First-principles data

crystal & symmetry & system & method & net moment [μB per atom] \\
\hline
beta-AlNi & - & on the lattice of NiMn & RPBE & 0.00 \\
ClOV & Pmmn, No. 59 & +0.75% biaxial strain in the (001) plane & r²SCAN+rVV10 & 0.67 \\
SnTi & P-3m1, No. 164 & - & r²SCAN+rVV10 & 0.64 \\
InLuV & Fmm2, No. 42 & -0.75% biaxial strain in the (010) plane & DFT (PBEsol) & 0.00 \\
AlFe$_2$Mo & I4/mmm, No. 139 & +2.25% biaxial strain in the (001) plane & DFT (r2SCAN) & 0.00 \\
Cl$_2$Ni & P-3m1, No. 164 & - & rev-vdW-DF2 & 0.67 \\
Ir$_3$Mn$_4$RhSi$_4$ & Pm, No. 6 & -2.4% uniaxial strain along [010], other dimensions held & DFT (PBE) & 1.14 \\
Co$_7$Cu & C2/m, No. 12 & -0.5% uniaxial strain along [001] & vdW-DF-C09 & 1.40 \\
Fe$_2$NiPd & P4/mmm, No. 123 & - & revTPSS & 1.65 \\
CCo$_2$V$_4$ & Fd-3m, No. 227 & - & DFT (PBE) & 0.25 \\
CoCu$_6$Ni$_2$Pt$_3$ & Pmm2, No. 25 & -1.2% biaxial strain in the (100) plane & DFT (PBEsol) & 0.15 \\
Pd2CoNi & P3m1 & - & revTPSS & 0.81 \\
Li$_4$O$_{12}$Ti$_3$V$_2$ & P-3, No. 147 & - & DFT (r2SCAN) & 0.10 \\
C$_2$CaMnO$_6$ & R-3, No. 148 & - & AM05+U & 0.50 \\
CsMn2P2 & I4/mmm & - & DFT (LDA) & 0.72 \\
Mn$_2$O$_{15}$Pb$_5$Ti$_3$ & Pmm2, No. 25 & - & DFT (r2SCAN) & 0.24 \\